Computed values

TaWMoP₃ [R3]; LDA; density of states within about 0.4 eV of the Fermi level 0.453 states/eV per atom
ordered V₂Ge₀.₅Si₀.₅N [P6̄m2], Al incorporated on the Ge sublattice, 1 in 4; PBEsol; density of states within about 0.4 eV of the Fermi level 0.766 states/eV per atom
CaNi₄Ga₈ [C2/m], Ge incorporated on the Ga sublattice (site 3 of 4), 1 in 16; r²SCAN+rVV10; density of states within about 0.4 eV of the Fermi level 0.334 states/eV per atom
AgCu₈Se₆ [R3̄]; PBEsol; density of states within about 0.4 eV of the Fermi level 0.494 states/eV per atom
BaSbAs2 [C2/m], In substituting for Sb, 1 in 8; HSE06; density of states within about 0.4 eV of the Fermi level 0.099 states/eV per atom
CoRuCu₁₆ [C2/m]; r²SCAN; density of states within about 0.4 eV of the Fermi level 0.455 states/eV per atom; spin polarisation near the Fermi level -14.12 %; largest spin moment on one atom 1.852 μB
rock-salt InSe [Fm3̄m], Ca incorporated on the In sublattice, 1 in 16; OFR2; density of states within about 0.4 eV of the Fermi level 0.422 states/eV per atom
YRhPdIn [F4̄3m], Au incorporated on the Rh sublattice, 1 in 8; r²SCAN; density of states within about 0.4 eV of the Fermi level 0.577 states/eV per atom
Fe3Ge [Pm-3m], Ru substituting for Fe, 1 in 24; OFR2; density of states within about 0.4 eV of the Fermi level 0.685 states/eV per atom; spin polarisation near the Fermi level -28.01 %; largest spin moment on one atom 2.426 μB
ordered Sn₀.₂Ge₀.₈ [C2/m], Al incorporated on the Sn sublattice, 1 in 6; rSCAN; density of states within about 0.4 eV of the Fermi level 0.074 states/eV per atom
NbV₂Mo₃Si₂ [C2]; LDA; density of states within about 0.4 eV of the Fermi level 0.517 states/eV per atom
Nb, Rh at a substitutional site, 1 in 32; HSE06; density of states within about 0.4 eV of the Fermi level 1.092 states/eV per atom